{"formula": "Si-I", "case": "pair made of substitutional germanium and a silicon interstitial, charge -1, spin 1/2, about Cs symmetry, nucleus: Si with 4 Si at 2.35 to 2.47 Å and 1 Ge at 2.53 Å, 2.53 Å from the atom with the most spin, mean of 2 alike", "xc": "r2SCAN on HSE06 geometries", "remark": "probably depends on the cell's size; sensitive to the k-mesh", "site spin magnetisation (Voronoi-cell integration) [electrons]": 0.015}
{"formula": "4H-SiC", "sg": "P63mc", "case": "W on Si's site, 4H polytype, charge -1, spin 3/2, on the hexagonal site of Si, about C3v symmetry, nucleus: C with 4 Si at 1.88 to 1.90 Å, 3.6 Å from the atom with the most spin, mean of 3 alike", "xc": "r2SCAN on HSE06 geometries", "site spin magnetisation (Voronoi-cell integration) [electrons]": 0.006}